W<sub>3</sub>Ta<sub>4</sub>C<sub>4</sub> (I4/mmm); PBE; density 15.77 g/cm³; energy above competing phases 19 meV/atom; cohesive energy 8.53 eV/atom; states at Fermi level 0.25 per eV per atom
CsMnF2 (Cmcm); r2SCAN+U; density 4.27 g/cm³; energy above competing phases 439 meV/atom; states at Fermi level 0.17 per eV per atom
tetragonal BiOI (P4/nmm); r2SCAN+rVV10; density 7.94 g/cm³; energy above competing phases -45 meV/atom; cohesive energy 3.38 eV/atom; vs experimental value: density 7.922 g/cm³
TaK<sub>3</sub>S<sub>4</sub> (I-43m); r2SCAN+rVV10; density 3.14 g/cm³; energy above competing phases 33 meV/atom; cohesive energy 4.37 eV/atom